Calculated properties

When SrCaMg4Ag2 (Pmm2) is calculated with DFT (PBEsol), the mean density of states in a window of roughly ±0.4 eV centred on EF is 0.610 states/eV per atom.
We ran r2SCAN+SOC on the titanium germanide Ti5Ge (Cmmm) and found that its calculated band gap is 0.0 eV.
We ran optPBE-vdW on ordered Ba0.5Ca0.5ZnSn (P-3m1) (remark: doubtful: it includes the strain energy of another functional's geometry) and found that its formation energy is -0.6 eV atom⁻¹.
When intermetallic Au5Ag2Al (Pbam) is calculated with PET-OMAD-S (machine-learned potential), the formation energy is -0.1 eV atom⁻¹.